First-principles data

According to r²SCAN, bcc Mo(110) with an ordered adlayer of one H atom per primitive surface cell (primitive 2D unit cell of the surface) (remark: not checked against measurements; the layer's order was imposed; the layer has no moiré or disorder to scatter from) has a fraction of electrons reflected into another band of 0.04.

At the RPBE//rev-vdW-DF2 level, adsorbed CHCNH on Rh(111) (remark: the same calculation in rev-vdW-DF2 missed its lab check) shows a formation energy (against CH4(g), NH3(g) and H2(g)) of 3.73 eV.

According to r2SCAN+rVV10, the reaction O-H* + CoCp(CO)2 → O-Co(CO)2* + CpH (CoCp(CO)2 = dicarbonyl(cyclopentadienyl)cobalt) on a-Al2O3 (7.2 OH/nm²) (cell footprint 1.11 nm²) (remark: this method missed its lab check on barriers; includes a surface proton's move; one patch of a glass that a learned potential made; the slab has a lower form) has an activation barrier (from the adsorbed state) of 1.55 eV.

According to r2SCAN on r2SCAN+rVV10 geometries, a surface Ni atom (bonded to 4 Si, and to As of the adsorbate; 0.2 Å above the adsorbate-free surface's top heavy atom) beside intact adsorbed AsH3 on pristine NiSi(010) in the Pnma setting with b as the smallest lattice parameter (coverage = 0.89/nm2) (remark: the thin slab distorts; the surface is metastable, as it has a lower form; at best metastable, as a reacted form is lower) has a Bader charge of Ni (ground state) of -0.45 e and a Bader charge of Ni (with the core hole, counting its charge) of -0.07 e.

At the transition-state theory on r2SCAN+rVV10 level, the reaction [C5H13O2Si]* + Ru(PhEt)(Et-chd) → [C5H13O2Si]Ru(PhEt)* + Et-chd (Ru(PhEt)(Et-chd) = (1-ethyl-1,4-cyclohexadiene)(ethylbenzene)ruthenium) at a full inhibitor layer of trimethoxy(propyl)silane (bound by Si(nPr)(OMe)3 + H* → SiC5H13O2* + CH4O; 2.8 per nm²) on a-SiO2 (4.1 OH/nm²) (1.45 nm² periodic slab, gas held at 10 Pa) (remark: not checked against measurements; crowded by its periodic images; from a constrained structure, not a true saddle; one patch of a glass that a learned potential made; the constraint may raise the top; the slab has a lower form; the true top may be higher; with estimated vibrations) shows a Arrhenius activation energy of the reaction from the adsorbed state (250 °C) of 2.99 eV, a log10 of the prefactor of the reaction from the adsorbed state in s⁻¹ (250 °C) of 13.0 and a log10 of the rate constant of the reaction from the adsorbed state in s⁻¹ (250 °C) of -15.8.

According to r2SCAN+rVV10, an α-In2Se3-type monolayer of Ga2Se3 (in a form with sixfold metals and the middle anion moved along a lattice vector, on the polar form's lattice) (remark: not checked against measurements) has an energy relative to the polar form of 35.32 meV per 5-atom cell.

At the r2SCAN + T-matrix and Boltzmann transport level, Zn on C's site in 4H-SiC (P63mc) (4H polytype, hexagonal (h) C site, neutral, 2 unpaired electrons, 1e20 defects/cm³) (remark: this method missed its lab check; leaves out scattering by the defect's spin or reorientation) shows a mean phonon-defect scattering rate (2 THz) of 2.4 ns⁻¹, a mean phonon-defect scattering rate (3 THz) of 29 ns⁻¹, a mean phonon-defect scattering rate (4 THz) of 550 ns⁻¹, a mean phonon-defect scattering rate (6 THz) of 310 ns⁻¹, a mean phonon-defect scattering rate (8 THz) of 180 ns⁻¹ and a mean phonon-defect scattering rate (12 THz) of 150 ns⁻¹.

According to HSE06 on r2SCAN geometries, an O atom (bonded to 2 In, 1 Ga and 1 Zn; 3.81 Å from the defect) at an O vacancy (charge +2; the missing O was bonded to 2 In and 2 Zn; nearest metals In at 2.4 Å, Zn at 2.4 Å, Zn at 2.5 Å, In at 2.7 Å and Ga at 3.4 Å) in low-density non-crystalline InGaZnO4 (mass density 5.24 g/cm³) (remark: such values missed their lab check; a learned potential made the glass) has a quadrupole coupling C_Q of ¹⁷O of -2.52 MHz.

According to r2SCAN+rVV10, the reaction HfCpCl3 → Hf(C5H5)Cl2* + Cl* (HfCpCl3 = trichloro(cyclopentadienyl)hafnium) at a full inhibitor layer of acetylacetone (enol) (bound by Hacac → C5H7O2* + ½ H2; 2.7 per nm²), less one molecule per cell, on clean copper (111) surface (cell footprint 1.48 nm²) (remark: the inhibitors move aside, over an unknown barrier) has a Bader charge of the reacting Hf atom at the transition state of 2.13 e and a Bader charge of the reacting Cl atom at the transition state of -0.63 e.

According to HSE06 + Boltzmann transport with a constant relaxation time, L10 CuAu (P4/mmm) (r2SCAN structure) (remark: the same calculation in r2SCAN missed its lab check on Hall coefficients for a constant mean free path; the lattice has imaginary phonons at 295 K in one or more functionals) has an ordinary weak-field Hall coefficient at 295 K (negative if electron-like) (field along a) of -0.573 ×10⁻¹⁰ m³/C, an ordinary weak-field Hall coefficient at 295 K (negative if electron-like) (field along c) of -0.236 ×10⁻¹⁰ m³/C and an ordinary weak-field Hall coefficient at 295 K (negative if electron-like) (averaged over directions) of -0.461 ×10⁻¹⁰ m³/C.

At the binary-encounter-Bethe (BEB) theory on Hartree-Fock orbitals with an ωB97M-V threshold level, gaseous ZnCpEt (name: (cyclopentadienyl)(ethyl)zinc) (remark: not checked against measurements) shows a total electron-impact ionization cross section at 10 eV of 0.584 Å², a total electron-impact ionization cross section at 12 eV of 1.62 Å², a total electron-impact ionization cross section at 15 eV of 3.31 Å², a total electron-impact ionization cross section at 20 eV of 7.21 Å², a total electron-impact ionization cross section at 30 eV of 12.9 Å² and a total electron-impact ionization cross section at 50 eV of 17.8 Å².

At the HSE level, Ca on Ge's site in GeSi3 (P-4m2) (an ordered alloy) (remark: this charge state isn't settled) shows a distance from the Ca atom to its nearest neighbour, Si (charge +1) of 2.83 Å, a displacement of the Ca atom from the lattice site (charge +1) of 1.02 Å, a distance from the Ca atom to its nearest neighbour, Si (charge 0) of 2.84 Å, a displacement of the Ca atom from the lattice site (charge 0) of 1.06 Å, a distance from the Ca atom to its nearest neighbour, Si (charge -1) of 2.83 Å and a displacement of the Ca atom from the lattice site (charge -1) of 1.01 Å.

At the LAK on r2SCAN geometries level, In-Ga-Zn oxide (amorphous, 3:1:1 metal atomic ratio) (defect-free) (remark: such values missed their lab check; a learned potential made the glass) shows a mean size of the quadrupole coupling C_Q of ¹⁷O (mean over 4 quenched samples) of 3.05 MHz, a mean size of the quadrupole coupling C_Q of ¹⁷O (lowest of 4 quenched samples) of 2.87 MHz, a mean size of the quadrupole coupling C_Q of ¹⁷O (highest of 4 quenched samples) of 3.24 MHz, a scatter (1σ) of the mean size of the quadrupole coupling C_Q of ¹⁷O (over 4 quenched samples) of 0.16 MHz, a mean size of the quadrupole coupling C_Q of ⁶⁷Zn (mean over 4 quenched samples) of 22.2 MHz and a mean size of the quadrupole coupling C_Q of ⁶⁷Zn (lowest of 4 quenched samples) of 19.8 MHz.

At the rev-vdW-DF2 level, the band of the skeletal bend at Hf bonded to F and six O (mixed with the skeletal bend at W bonded to five F and two O; Hf-O stretch of OH bonded to two Hf; the 3rd highest in wavenumber of 4 such; 2 modes per cell) at the reacting site after the step O-H* + WF6 → O-WF5* + HF on hydroxylated (-111) surface of monoclinic HfO2 with 2.3 terminal OH/nm² and 2.3 bridging OH/nm² (cell covering 1.3 square nanometres) (remark: not checked against measurements; the product may have lower forms; less sure, as it couples to atoms that were held) shows an infrared intensity (per cell, field normal to the surface) of 36 km/mol.

At the r2SCAN-D4//ωB97X-D3(BJ) level, gaseous Ti(OEt)⁺ (triplet, cation of: ethoxotitanium) (remark: the singlet is spin-contaminated, so the true gap is probably about twice this) shows an electronic energy of the singlet relative to the triplet of 0.46 eV.

According to harmonic transition-state theory on optB88-vdW//rev-vdW-DF2, the reaction BCl2* → BCl* + Cl* on Ru(0001) precovered with 23.6 B per nm² (1.02 nm² cell) (remark: the same calculation in rev-vdW-DF2 missed its lab check on clean surfaces' barriers; the surface itself rearranges; the layer has a lower arrangement that the search missed; the barrier may be too high, as the path starts above the reactants' lowest state; the layer rearranges into a lower form than its reference; the search may have missed a lower arrangement of the layer) has a log10 of the backward rate constant in s⁻¹ (300 °C, per site at unit coverages) of 1.8.

At the r2SCAN+rVV10//rev-vdW-DF2 level, Al(N(CH3)2)Cl2* → Al(N(CH3)2)Cl* + Cl* on the Al-terminated γ-TiAl(110) surface (remark: the same calculation in rev-vdW-DF2 missed its lab check; the slab's lower magnetic state isn't used) shows an activation barrier from the adsorbed reactant of 0.32 eV and an energy of the transition state relative to the gas-phase reactant of -2.29 eV.

At the harmonic transition-state theory on rev-vdW-DF2 level, the bond scission of adsorbed CHOH that gives HCO* and H* on cobalt (0001) (remark: this method missed its lab check on barriers) shows a log10 of the forward rate constant in s⁻¹ (200 °C) of 6.5, a log10 of the forward rate constant in s⁻¹ (300 °C) of 7.7, a log10 of the forward rate constant in s⁻¹ (400 °C) of 8.5 and a log10 of the backward rate constant in s⁻¹ (300 °C, per site at unit coverages) of 3.0.

At the LAK ΔSCF on r2SCAN geometries level, an O atom (neighbours Zn at 1.97 Å (which has 4 O), In at 2.11 Å (6 O), In at 2.22 Å (5 O), In at 2.34 Å (6 O); 2.72 Å from the defect) at an O vacancy holding one H (charge +1; as H on metal; the missing O was bonded to 2 In and 2 Zn; nearest metals Zn at 1.8 Å, Zn at 1.9 Å, In at 2.2 Å, In at 2.6 Å and Ga at 3.4 Å) in In-Ga-Zn oxide (amorphous, 2:1:2 metal atomic ratio) (remark: not checked against measurements; a learned potential made the glass; without the cell's charged background, about 0.2 eV higher per unit of positive charge) shows a core-level O 1s binding-energy shift (relative to its element's mean in the defect-free film) of 0.28 eV.

According to transition-state theory on ωB97M(2)//PBE0-D3(BJ), the gas-phase reaction Ti(OMe)4 + NH3 → Ti(NH2)(OMe)3 + MeOH (remark: not checked against measurements; the saddle lies below the separated products; the barrier from the reactants' complex may be much higher) has a log10 of the rate per molecule in s⁻¹ under 100 Pa of the co-reactant (200 °C) of -4.1, a log10 of the rate per molecule in s⁻¹ under 100 Pa of the co-reactant (300 °C) of -2.9 and a log10 of the rate per molecule in s⁻¹ under 100 Pa of the co-reactant (400 °C) of -2.1.

At the r2SCAN-D4//ωB97X-D3(BJ) level, the gas-phase dissociative ionization e⁻ + Ga(CH2Ph)Cl2 → GaCl2 + CH2Ph⁺ + 2 e⁻ (remark: not checked against measurements) shows a thermochemical threshold energy at 0 K of 9.75 eV.

According to B3LYP-D4/C-PCM with 12 explicit outer waters, [VO4]³⁻(aq) (singlet, tetrahedral structure) has a mean bond length from V to oxo of 1.715 Å, a mean number of hydrogen bonds donated to the outer waters of 0.0 and a mean number of hydrogen bonds accepted from the outer waters of 10.3.

At the ωB97X-D3(BJ) level, the transition state of the gas-phase silylation Ir(MeCp)(chd) + SiH4 → Ir(SiH3)(chd) + MeCpH (singlet path; MeCpH: 1-methylcyclopentadiene, chd: 1,3-cyclohexadiene) shows a H-C distance (forming bond) of 1.64 Å and a H-C Mayer bond order (forming bond) of 0.35.

At the transition-state theory on rev-vdW-DF2//r2SCAN+rVV10 level, the reaction Hf(NMe2)4 → C8H23HfN4* + H* (by C-H scission; Hf(NMe2)4 = tetrakis(dimethylamido)hafnium) at a full inhibitor layer of ethanol (bound by EtOH → C2H5O* + ½ H2; 4.2 per nm²) on clean platinum (111) surface (1.67 nm² periodic slab, gas held at 10 Pa) (remark: not checked against measurements; from a constrained structure, not a true saddle; the reference layer relaxed to a lower form; with estimated vibrations) shows a log10 of the reverse rate constant in s⁻¹ (250 °C) of 8.3 and a log10 of the reaction probability per collision (250 °C) of -4.8.